Computed values

We ran DFT-LDA on Ga2AsBr (space group R3m) (biaxially strained by +1% in the (0001) plane) and found that its energy relative to the unstrained cell is 1.354 meV/atom and its mean in-plane stress, positive in tension is 0.809 GPa.